According to PBEsol, a Ge_Al center in CuAl2O4 (I41/amd) (1 in 8) has a substitution energy of 2.65 eV.

At the r²SCAN level, a Ni_Ge center in ZnGeO3 ilmenite (1 in 8) shows a substitution energy of 2.80 eV.

According to r²SCAN+SOC, a Na_Ca center in CaHfPd6 (P4/mmm) (1 in 4) (remark: doubtful: it includes the strain energy of another functional's geometry) has a substitution energy of 2.02 eV.

At the PBEsol level, a P_S center (next to 2 Nb and 1 W) in a sheet of NbWS2Te2 (1 in 12) (remark: doubtful: the cells may differ in a second way, such as a distortion that only some of them made, so their differences needn't come from the stated change) shows a substitution energy of 1.65 eV.

At the r²SCAN+D3(BJ) level, Ta substituting for Zr in ZrI2Cl (Ama2) (1 in 8) shows a substitution energy of 3.03 eV.

According to PET-OMAD-S (machine-learned potential), a Sr_Ba center in Ba2P (Cmce) (1 in 16) has a substitution energy of -0.01 eV.

According to r²SCAN, a Si_P center (site 2 of 2) in Al3PSb2 (P3m1) (1 in 8) has a substitution energy of 1.86 eV.

At the HSE06 level, In substituting for Zn in Ca2Mg3Zn (R-3m) (1 in 4) shows a substitution energy of -0.66 eV.

At the OFR2 level, a Sc_Al center (site 1 of 2) in D022 TiAl3 (1 in 27) (remark: doubtful: it includes the strain energy of another functional's geometry) shows a substitution energy of 0.53 eV.

According to PBEsol, a Cd_In center (6-fold site) in In7Sn3 (P63mc) (1 in 28) has a substitution energy of 0.04 eV.

According to HSE06, a Sn_Sb center (site 3 of 3) in Ga4AlAs2Sb3 (Cm) (1 in 9) has a substitution energy of 1.26 eV.

At the PBEsol level, a Zn_Ca center in α-CaF2 (1 in 8) shows a substitution energy of 5.53 eV.

According to PBEsol, a Ni_Cr center in Cr2Rh (Fd-3m) (1 in 16) has a substitution energy of 0.34 eV.

According to HSE06, P substituting for N (site 1 of 6) in Sc4InAlN6 (P3m1) (1 in 24) (remark: doubtful: it includes the strain energy of another functional's geometry) has a substitution energy of 3.90 eV.

At the PBEsol level, a Se_Te center (next to 3 Pb and 3 Sn) in Pb3SnTe4 (R-3m) (1 in 16) shows a substitution energy of -0.21 eV.

According to SevenNet-l3i5 (machine-learned potential), a Sb_Si center (next to 6 Ni and 2 Si) in PtNi3Si4 (P21/m) (1 in 16) has a substitution energy of 1.00 eV.

At the HSE06 level, a Zr_Ti center in Ti2Si3 (P63/mmc) (1 in 16) (remark: doubtful: it includes the strain energy of another functional's geometry) shows a substitution energy of -0.19 eV.

At the HSE06+D3(BJ) level, Hg substituting for Ag in AgS2 (Fmmm) (1 in 10) (remark: doubtful: it includes the strain energy of another functional's geometry) shows a substitution energy of 0.41 eV.

According to HSE06, Co substituting for Al in Al2O3 (Pbcn) (1 in 16) has a substitution energy of 4.52 eV.

According to PBEsol, Mn substituting for In in Ni3In (Pm-3m) (1 in 8) has a substitution energy of 0.14 eV.

At the r²SCAN level, Bi substituting for Ge (site 2 of 3) in Nb2W2Ge3Si5 (Pmm2) (1 in 6) shows a substitution energy of 2.53 eV.

According to PBEsol, a Cu_Fe center in FeAlGe (P42/mmc) (1 in 8) has a substitution energy of 0.84 eV.

According to rMS-RPBEl, Pb substituting for In in Cu6InO8 (Fm-3m) (1 in 4) (remark: doubtful: it includes the strain energy of another functional's geometry) has a substitution energy of 1.75 eV.

According to r²SCAN+rVV10, I substituting for Se in CdZn5SeTe5 (P3m1) (1 in 4) (remark: doubtful: it includes the strain energy of another functional's geometry) has a substitution energy of 1.56 eV.